Crystal & Symmetry & System & Functional & Largest shift of a host atom [Å] \\
\hline
Mg-Y-Sc compound Mg2Y3Sc & P4/mmm, #123 & neutral Sc antisite on the Mg site, 54-atom supercell & DFT (r2SCAN) & 0.176 \\